Calculations on magnesium mercury oxide (Mg₃HgO₄) in C2/m with DFT-PBEsol yield a S-wave velocity of the polycrystalline material of 3.051 km/s and a θD from the mean sound velocity of 461.4 K.

Calculations on Na₂LaSbTe₄ in P2/m with DFT-PBEsol yield a S-wave velocity of the polycrystalline material of 1.751 km/s and a θD from the mean sound velocity of 182.2 K.

With MACE-MPA-0 (machine-learned potential), we obtain for intermetallic Sc₆NiRu₂Ir₃ in C2/m a S-wave velocity of the polycrystalline material of 2.776 km/s and a θD from the mean sound velocity of 362.6 K.

With hybrid DFT (HSE06), we obtain for RbVOBr₃Cl in P1 a S-wave velocity of the polycrystalline material of 0.964 km/s and a θD from the mean sound velocity of 100.5 K.

Calculations on Hf4Pt4ZnHg3 in P-1 with MACE-MPA-0 (machine-learned potential) (remark: doubtful: it relaxed to a cell whose proportions differ from the given one's by over 8%) yield a S-wave velocity of the polycrystalline material of 1.419 km/s and a θD from the mean sound velocity of 179.1 K.

With DFT-PBEsol, we obtain for HgAsAlSeTe₃ in P1 a S-wave velocity of the polycrystalline material of 1.284 km/s and a θD from the mean sound velocity of 137.6 K.

With MACE-MPA-0 (machine-learned potential), we obtain for Ta4PdPt5 in Amm2 a S-wave velocity of the polycrystalline material of 2.026 km/s and a θD from the mean sound velocity of 267.4 K.

With hybrid DFT (HSE06), we obtain for Mo₂CSi in Pmm2 a S-wave velocity of the polycrystalline material of 3.749 km/s and a θD from the mean sound velocity of 537.2 K.